Calculated properties

We ran r²SCAN+rVV10 on glassy 66.7ZrO2-20Nb2O5-13.3La2O3 (mol%) (remark: a learned potential made the glass; this method failed its lab check; its conductivities tend to be low) and found that its thermal conductivity (Allen-Feldman, 600 K) is 1.04 W/m·K.
When glassy 79ZnO-21GeO2 (mol%) is calculated with r²SCAN+rVV10 (remark: a learned potential made the glass; this method failed its lab check; its conductivities tend to be low), the thermal conductivity (Allen-Feldman, 100 K) is 0.447 W/m·K, the thermal conductivity (Allen-Feldman, 150 K) is 0.562 W/m·K, the thermal conductivity (Allen-Feldman, 200 K) is 0.634 W/m·K, the thermal conductivity (Allen-Feldman, 250 K) is 0.683 W/m·K, the thermal conductivity (Allen-Feldman, 400 K) is 0.756 W/m·K and the thermal conductivity (Allen-Feldman, 500 K) is 0.778 W/m·K.
We ran r²SCAN+rVV10 on glassy Sb24As18Se58 (remark: a learned potential made the glass; this method failed its lab check; its conductivities tend to be low) and found that its thermal conductivity (Allen-Feldman, 100 K) is 0.141 W/m·K, its thermal conductivity (Allen-Feldman, 150 K) is 0.150 W/m·K, its thermal conductivity (Allen-Feldman, 200 K) is 0.154 W/m·K, its thermal conductivity (Allen-Feldman, 250 K) is 0.156 W/m·K, its thermal conductivity (Allen-Feldman, 400 K) is 0.158 W/m·K and its thermal conductivity (Allen-Feldman, 500 K) is 0.158 W/m·K.
We ran r²SCAN+rVV10 on glassy 81.8Ta2O5-18.2TiO2 (mol%) (remark: a learned potential made the glass; this method failed its lab check; its conductivities tend to be low) and found that its thermal conductivity (Allen-Feldman, 600 K) is 0.796 W/m·K.